[r2SCAN+rVV10] tetragonal Ta₄N₅(100)/orthorhombic CrB(010) junction: interfacial work of separation = 4.25 J/m², shortest nearest-neighbour distance across the interface = 1.94 Å, contact potential difference Φ(Ta₄N₅) − Φ(CrB) = -0.77 eV
[r2SCAN+rVV10] cubic LaZn(111)/hexagonal Sc₂O₂S(0001) junction (remark: this method failed a lab check: work of separation): interfacial work of separation = 0.98 J/m²